First-principles data

Task: estimate the MACE-MPA-0 (machine-learned potential) result for Zr4Se3S (I4mm).
Answer: bulk modulus 63 GPa

Q: What does PET-OMat-S (machine-learned potential) give for BaSr3La4N4Se4 (P1)?
A: The bulk modulus is 41 GPa.

Q: What does PET-MAD-S 1.6 (machine-learned potential) give for LiLuS2 (R-3m)?
A: The bulk modulus is 54 GPa.

Q: What does PET-OMat-S (machine-learned potential) give for Ca2Pd6Sb3 (P-62m)?
A: The bulk modulus is 77 GPa.

Q: What does DFT (PBEsol) give for CaSiO3 (Cmcm)?
A: The bulk modulus is 202 GPa.
As measured, CaSiO3 (perovskite, Pm-3m) has a bulk modulus of 246 GPa (third-order Birch-Murnaghan fit, X-ray diffraction compression).

Q: What does BEEF-vdW give for TlInCl6 (C2)?
A: The bulk modulus is 14 GPa.

Q: What does rVV10 give for NbV3O10 (Pm)?
A: The bulk modulus is 99 GPa.

Task: estimate the PET-OMat-S (machine-learned potential) result for Ba4Pd4Li3AgZn4 (R3m).
Answer: bulk modulus 36 GPa

Q: What does r2SCAN meta-GGA give for ScIn2Ga2N5 (Cm)?
A: The bulk modulus is 159 GPa.

Q: What does r2SCAN meta-GGA give for Mg2Co4As3P (Amm2) (remark: doubtful)?
A: The bulk modulus is 123 GPa.

Task: estimate the r2SCAN meta-GGA result for HfLiAu3Hg (Cm).
Answer: bulk modulus 85 GPa

Task: estimate the PET-OMAD-S (machine-learned potential) result for Ca4GeTe3Se2 (P1).
Answer: bulk modulus 41 GPa

Task: estimate the HSE06 hybrid DFT result for Ca2RhPd3Ge4 (P-4m2).
Answer: bulk modulus 106 GPa

Task: estimate the DFT (PBEsol) result for Ir2ZnGa (Cmmm).
Answer: bulk modulus 244 GPa

Q: What does PET-OMat-S (machine-learned potential) give for Sr2Ni2Pd4Sn (C2)?
A: The bulk modulus is 86 GPa.

Q: What does HSE06 hybrid DFT give for YRu2Zn2C (P4/mmm)?
A: The bulk modulus is 170 GPa.